DFT results

| Crystal | Case | Method | Remark | ΔE_seg, most stable site, referenced to the like site in bulk CoSi2 (negative for binding) [eV] |
|---|---|---|---|---|
| Al substituting for Co at the Σ3 (112)[1-10] symmetric tilt grain boundary in fluorite CoSi2 | areal solute density 0.96 atoms/nm² | RPBE | not checked against measurements | -0.56 |